## bare amorphous Al2O3, reaction Al(Me2amd)2* + H(Me2amd)(g) → Al(Me2amd)3* + H* (on O) (Me2amd = N,N'-dimethylacetamidinate) at a top Al atom (originally bonded to 3 O), 1.11 nm² cell
r2SCAN+rVV10 results
remark: not checked against measurements; a state may be metastable; crowded by its periodic images; one patch of a glass that a learned potential made
ΔE of ligand uptake: -0.66 eV

## α-AlF3(01-12) plus one AlF3 unit, reaction Al(CH3)2* + F* + Al(CH3)3(g) → Al(CH3)3* + AlF(CH3)2(g) at the added Al atom (originally bonded to 5 F), 1.92 nm² slab cell
rev-vdW-DF2//r2SCAN+rVV10 results
remark: not checked against measurements; a state may be metastable
ΔE of ligand uptake: 0.74 eV

## bare wurtzite ZnO(10-10), reaction Zn* + HCOOH(g) → Zn(HCOO)* + H* (on O) at a top Zn atom (originally bonded to 3 O), 1.34 nm² cell
RPBE//r2SCAN+rVV10 results
remark: not checked against measurements
ΔE of ligand uptake: -1.56 eV

## amorphous HfO2 film surface carrying 6.7 fluorine atoms per nm², reaction Hf* + F* + CH4(g) → Hf(CH3)* + HF(g) at a top Hf atom (originally bonded to 5 F and 1 O), 1.19 nm² slab cell
ωB97M-V//r2SCAN+rVV10 results
remark: not checked against measurements; one patch of a glass that a learned potential made; the surface is metastable, as it has a lower form
ΔE of ligand uptake: 2.27 eV

## m-ZrO2(-111) fluorinated to 18.0 F per nm², reaction Zr(NMe2)* + F* + HNMe2(g) → Zr(NMe2)2* + HF(g) at a top Zr atom (originally bonded to already come out onto the surface, 6.4 Å from its site, and has 6 F), 1.33 nm² cell of a rebuilt version of the surface
RPBE//r2SCAN+rVV10 results
remark: not checked against measurements; includes a rearrangement of the surface; the surface has many rebuilt forms, and lower ones may exist; the surface is metastable, as it has a lower form
ΔE of ligand uptake: 1.37 eV

## HfF4(100) carrying one additional HfF4 formula unit, reaction HfCl* + F* + SiCl4(g) → HfCl2* + SiFCl3(g) at the added Hf atom (originally bonded to 6 F), 1.52 nm² slab cell
ωB97M-V//r2SCAN+rVV10 results
remark: not checked against measurements
ΔE of ligand uptake: -0.29 eV

## fluorine-passivated β-Ga2O3(010) with 11.6 fluorine atoms per nm², reaction Ga* + F* + HCOOH(g) → Ga(HCOO)* + HF(g) at a top Ga atom (originally bonded to 3 F and 2 O), 1.37 nm² slab cell
HSE06-D3(BJ)//r2SCAN+rVV10 results
remark: not checked against measurements; the surface is metastable, as it has a lower form
ΔE of ligand uptake: -1.03 eV

## β-ZrF4(100) slab with one ZrF4 unit added, reaction Zr* + pyridine(g) → Zr(py)* (py = pyridine) at the added Zr atom (originally bonded to 6 F), 1.54 nm² slab cell
HSE06-D3(BJ)//r2SCAN+rVV10 results
remark: not checked against measurements
ΔE of ligand uptake: -1.78 eV